According to HISS, the (C_i–Bi_Si) defect complex in diamond cubic Si (spin-polarized, total moment 0 μB at charge state +1 and 1 μB at charge state 0, not the lowest-energy structure but a metastable one at charge state 0) (remark: such barriers missed their lab check, and real ones can be far lower) has a Marcus capture barrier (hole capture at charge 0) of 0.97 eV. At the r2SCAN level, the (Si_C–Mg_Si) defect complex in 4H-SiC (space group P6_3mc) (Si at the h site, C at the k site, total moment 2 μB for q = +2 and 1 μB for q = +1, metastable geometry for q = +2) (remark: it has rearranged away from the named sites; one charge is never the lowest (negative U); such barriers missed their lab check, and real ones can be far lower) shows a Marcus capture barrier (electron capture at charge +2) of 1.12 eV, a classical capture barrier from the configuration-coordinate curves (hole capture at charge +1) of 0.01 eV and a Marcus capture barrier (hole capture at charge +1) of 0.02 eV. According to HISS, a vacancy of Hf next to a vacancy of O in monoclinic HfO2 (space group P21/c) (on the O site with 3 Hf neighbours at a mean 2.08 Å, net spin 1 μB at charge -1 and 0 μB at charge -2) (remark: one charge is never the lowest (negative U); the host also self-traps holes; such barriers missed their lab check, and real ones can be far lower) has a Marcus capture barrier (hole capture at charge -2) of 0.02 eV. At the r2SCAN level, the (Va_Ga–Mg_Ga) defect complex in β-Ga2O3 (space group C2/m) (Ga sites: CN = 4 to O, d_avg = 1.84 Å, and CN = 6 to O, d_avg = 2.00 Å, M = 2 μB (q = -2), 1 μB (q = -3), metastable at q = -3) (remark: the pair isn't bound at some charges; the host also self-traps holes; its two charges lie on unlike sites; such barriers missed their lab check, and real ones can be far lower) shows a Marcus capture barrier (hole capture at charge -3) of 0.16 eV. According to HISS, the (H_i–Va_O) defect complex in HfZrO4 (space group Pc) (O site, 2 Hf + 1 Zr neighbours at a mean 2.11 Å, net moment 0 μB at charge +3 and 1 μB at charge +2) (remark: one charge is never the lowest (negative U); the pair isn't bound at some charges; such barriers missed their lab check, and real ones can be far lower) has a Marcus capture barrier (electron capture at charge +3) of 0.14 eV. At the DD-r2SCAN level, Re on Ti's site in rutile TiO2 (space group P42/mnm) (net spin 1 μB at charge +2 and 2 μB at charge +1, in a metastable form at charge +1) (remark: depends on the cell's size; such barriers missed their lab check, and real ones can be far lower) shows a Marcus capture barrier (electron capture at charge +2) of 0.05 eV. According to r2SCAN, the point defect C_La in A-La2O3 (spin magnetic moments of 0 and 1 μB in charge states +1 and 0, respectively) (remark: one charge is never the lowest (negative U); the host also self-traps holes; from an extrapolated curve; such barriers missed their lab check, and real ones can be far lower) has a Marcus capture barrier (hole capture at charge 0) of 2.28 eV. According to HSE06, vanadium at the aluminum position in alpha-Al2O3 (spin magnetic moments of 1 and 2 μB in charge states +1 and 0, respectively) (remark: such barriers missed their lab check, and real ones can be far lower) has a Marcus capture barrier (hole capture at charge 0) of 0.42 eV.